HfTiF6 (space group Fm-3m, cubic); r2SCAN+U; average volume per atom 17.6 A^3/atom
Li6Ni2MnSc2VMo4O16 (space group P222, orthorhombic); hybrid DFT (HSE06); computed E_g^dir 2.88 eV; mass density 5.31 g/cc; energy above the convex hull of competing phases 119 meV per atom